Simulation summary

Cu₂NS₄ in P2/m; r²SCAN+rVV10; average volume per atom: 18 A^3/atom
KMg₆AlGe₃O₁₃(OH)F in P1; r2SCAN; average volume per atom: 12 A^3/atom